First-principles data

Formula	System	Theory	Remark	max. recoil KE of any C slab atom [eV]
graphite(0001)	one impact of a neutral 42 eV Ar atom, incident along the normal, aimed at a point 0.1 Å from the middle of the widest gap between the top atoms, on a line that passes 1.32 Å from C at the top and 1.36 Å from C at the top, slab at 0 K	r2SCAN molecular dynamics	the total energy wasn't well conserved; one trajectory, not a mean	3.32